Calculated properties

Na-doped SnSe (10^18.33 cm⁻³) grown at 700 °C with an anion share of 1 | VASP (PBEsol) | log10 of the holes per cm³ 20.48 | log10 of the compensating charge per cm³ 15.69 | log10 of the solubility per cm³ 20.87 | supersaturation -0.662 eV